Computed values

Compound; System; Method; Remark; Stable charge across the gap of amorphous La2O3 [e]
oxygen-vacancy–fluorine complex near the interface of an amorphous La2O3 film on amorphous HfO2; 0.5 Å deep in a-HfO2, measured from interface 1; HSE06; "one site in one model; shallow levels aren't counted"; 1